Simulation summary

ordered SnAs1.5P0.5 (space group Imm2, No. 44) by HSE06 → atomic volume 28 Å³ per atom
Sr-Rh-Bi compound SrRh2Bi2 (space group P21/m, No. 11) by r2SCAN → atomic volume 24 Å³ per atom